Simulation summary

[TASK] W vacancy near the interface of amorphous Al2O3 on monolayer WSe2, 3.2 Å into the monolayer WSe2 from interface 2, at a site bonded to 6 Se (remark: one site in one model; the carrier is trapped on other atoms nearby; the same calculation in HSE06 missed its lab check): E(0/-1) − Ev, 1L-WSe2 = 0.51 eV